LiNbO3-type ZnTiO3, substitutional rhodium impurity at the zinc site (RhZn), 1 of 8 replaced by HSE06 => net magnetic moment of the simulation cell (spin only) 1 μ_B
Ba2CuO2F in R-3m, #166, substitutional magnesium impurity at the copper site (MgCu), 1 of 7 replaced by r²SCAN => net magnetic moment of the simulation cell (spin only) 1 μ_B, largest single-site spin moment (m_max) 0.049 μ_B
CuSiO3 in Pmma, #51, substitutional magnesium impurity at the silicon site (MgSi), 25% Mg doping by rVV10 (remark: not the ground state) => net magnetic moment of the simulation cell (spin only) 2 μ_B, largest single-site spin moment (m_max) 0.314 μ_B
Ca3Co2O6 in R-3c, Mg substituting for Co (site 1 of 2), 1 in 8 by r2SCAN+rVV10 => net magnetic moment of the simulation cell (spin only) 13 μ_B, largest single-site spin moment (m_max) 2.945 μ_B
SnSSe in P63mc, #186, substitutional chlorine impurity at the selenium site (ClSe), 25% Cl doping by HSEsol (remark: doubtful) => net magnetic moment of the simulation cell (spin only) 0.037 μ_B, largest single-site spin moment (m_max) 0.011 μ_B
InGaAl5P7 in R3m, #160, neutral missing aluminum atom (VAl) (site 2 of 5), 42 atoms/cell by r²SCAN (remark: doubtful) => net magnetic moment of the simulation cell (spin only) 1 μ_B, largest single-site spin moment (m_max) 0.111 μ_B
Cs3NaMo2O8 in P-3m1, #164, neutral missing cesium atom (VCs) (6-fold site), 28 atoms/cell by AM05 => net magnetic moment of the simulation cell (spin only) 1 μ_B, largest single-site spin moment (m_max) 0.195 μ_B
Mg2Sn2GeO8 in C2/m, #12, substitutional gallium impurity at the tin site (GaSn), 1 of 4 replaced by AM05 => net magnetic moment of the simulation cell (spin only) 0.999 μ_B, largest single-site spin moment (m_max) 0.391 μ_B
open-framework Si (Si24) in Cmcm, Rh substituting for Si (site 3 of 3), 1 in 36 by vdW-DF-cx (remark: doubtful: the moment doesn't fit the electron count, so bands are partly filled on this k-mesh) => net magnetic moment of the simulation cell (spin only) 0.763 μ_B, largest single-site spin moment (m_max) 0.155 μ_B
KNiIrCl6 in P312, #149, neutral interstitial chlorine (Cl_i), 27 atoms/cell by PBEsol (remark: doubtful: the moment doesn't fit the electron count, so bands are partly filled on this k-mesh) => net magnetic moment of the simulation cell (spin only) 6.878 μ_B, largest single-site spin moment (m_max) 1.406 μ_B
In8P3As5 in P3m1, neutral As vacancy (site 4 of 5), 48-atom cell by OFR2 (remark: doubtful) => net magnetic moment of the simulation cell (spin only) 0.332 μ_B, largest single-site spin moment (m_max) 0.037 μ_B
FrCdCl3 in Pm-3m, #221, substitutional lithium impurity at the cadmium site (LiCd), 1 of 8 replaced by r²SCAN (remark: doubtful) => net magnetic moment of the simulation cell (spin only) 1 μ_B
Ba3CaSe4 in Cmmm, As substituting for Se (next to 5 Ba and 1 Ca), 1 in 16 by r2SCAN+rVV10 => net magnetic moment of the simulation cell (spin only) 1 μ_B, largest single-site spin moment (m_max) 0.611 μ_B
SiO2 in P1, #1, substitutional hydrogen impurity at the oxygen site (HO) (site 3 of 8), 1 of 32 replaced by PBEsol => net magnetic moment of the simulation cell (spin only) 1 μ_B, largest single-site spin moment (m_max) 0.143 μ_B
SrGa4O7 in C2/c, Ti substituting for Ga (site 1 of 2), 1 in 8 by mBEEF => net magnetic moment of the simulation cell (spin only) 0.996 μ_B, largest single-site spin moment (m_max) 0.867 μ_B
TaTe4 in Cccm, #66, substitutional cobalt impurity at the tantalum site (CoTa), 1 of 8 replaced by LDA => net magnetic moment of the simulation cell (spin only) 1.926 μ_B, largest single-site spin moment (m_max) 1.301 μ_B
CdIn2O4 in I41/amd, Mo substituting for Cd, 1 in 4 by TASK (remark: doubtful: the moment doesn't fit the electron count, so bands are partly filled on this k-mesh) => net magnetic moment of the simulation cell (spin only) 2.778 μ_B, largest single-site spin moment (m_max) 2.187 μ_B
In2GaN3 in R3, #146, neutral missing gallium atom (VGa) (site 1 of 2), 24 atoms/cell by r2SCAN-L => net magnetic moment of the simulation cell (spin only) 3 μ_B, largest single-site spin moment (m_max) 0.577 μ_B
K2Mg2Si2O7 in P-31m, #162, neutral missing magnesium atom (VMg), 39 atoms/cell by PBEsol => net magnetic moment of the simulation cell (spin only) 2 μ_B, largest single-site spin moment (m_max) 0.195 μ_B
CrAu5 in Cmmm, #65, neutral oxygen at an interstitial site (O_i), 24 atoms/cell by HSE06 (remark: doubtful: the result may owe much to the strain of another method's geometry) => net magnetic moment of the simulation cell (spin only) 0.944 μ_B
Ga4BNP4 in R3m, #160, substitutional lead impurity at the gallium site (PbGa) (site 4 of 4), 1 of 12 replaced by PBEsol (remark: doubtful) => net magnetic moment of the simulation cell (spin only) 0.083 μ_B, largest single-site spin moment (m_max) 0.014 μ_B
CsAlF4 in P-62m, #189, substitutional zinc impurity at the aluminum site (ZnAl), 1 of 6 replaced by WC => net magnetic moment of the simulation cell (spin only) 0.996 μ_B, largest single-site spin moment (m_max) 0.236 μ_B
GeBi2Te4 in R-3m, #166, substitutional rhenium impurity at the bismuth site (ReBi), 1 of 8 replaced by PBEsol => net magnetic moment of the simulation cell (spin only) 2 μ_B, largest single-site spin moment (m_max) 1.446 μ_B
beta-V2O5, substitutional gadolinium impurity at the vanadium site (Gd_V) (9-fold site), 1 of 8 replaced by rVV10 => net magnetic moment of the simulation cell (spin only) 7 μ_B, largest single-site spin moment (m_max) 6.858 μ_B
ordered In0.6Ga0.4N in Imm2, #44, neutral missing indium atom (VIn) (site 2 of 2), 30 atoms/cell by AM05 => net magnetic moment of the simulation cell (spin only) 3 μ_B, largest single-site spin moment (m_max) 0.525 μ_B
CsRbHgTe in F-43m, neutral Rb vacancy, 32-atom cell by r2SCAN+D4 => net magnetic moment of the simulation cell (spin only) 1 μ_B, largest single-site spin moment (m_max) 0.201 μ_B
SrO2 in Cmcm, Ce substituting for Sr, 1 in 12 by PBEsol+SOC (remark: doubtful) => net magnetic moment of the simulation cell (spin only) 0.004 μ_B, largest single-site spin moment (m_max) 0.001 μ_B
scheelite-type CaMoO4, substitutional nickel impurity at the molybdenum site (NiMo), 1 of 4 replaced by PBEsol+SOC => net magnetic moment of the simulation cell (spin only) 3.972 μ_B, largest single-site spin moment (m_max) 1.373 μ_B, largest single-atom μ_orb (magnitude) 0.007 μ_B
AgRhGeS4 in Imma, #74, neutral missing germanium atom (VGe), 28 atoms/cell by AM05 (remark: doubtful: the moment doesn't fit the electron count, so bands are partly filled on this k-mesh) => net magnetic moment of the simulation cell (spin only) 0.989 μ_B, largest single-site spin moment (m_max) 0.157 μ_B
hexagonal Gd2O3 in P-3m1, #164, substitutional sulfur impurity at the oxygen site (SO) (4-fold site), 1 of 18 replaced by r²SCAN => net magnetic moment of the simulation cell (spin only) 84 μ_B, largest single-site spin moment (m_max) 6.928 μ_B
Na2AgTlF6 in R3, neutral Tl interstitial, 30-atom cell by r2SCAN+D3(BJ)-ATM (remark: doubtful) => net magnetic moment of the simulation cell (spin only) 0.125 μ_B, largest single-site spin moment (m_max) 0.036 μ_B
Na2Ga2GeSe6 in Fdd2, #43, substitutional aluminum impurity at the germanium site (AlGe), 1 of 4 replaced by PBEsol (remark: doubtful: the moment doesn't fit the electron count, so bands are partly filled on this k-mesh) => net magnetic moment of the simulation cell (spin only) 0.672 μ_B, largest single-site spin moment (m_max) 0.083 μ_B